First-principles data

Ni3Si (Pm-3m), Br migration by the interstitial mechanism, at rest Br takes a site of Si and pushes that atom out, at the highest saddle for diffusion in three dimensions, Br next to 6 Ni and 1 Si, host Ni displaced off the lattice sites
functional: r2SCAN
nearest Br–Ni separation: 2.11 Å
nearest Br–Si separation: 2.56 Å
off-center displacement of Br from the vacancy at the nearest ideal Ni site: 1.07 Å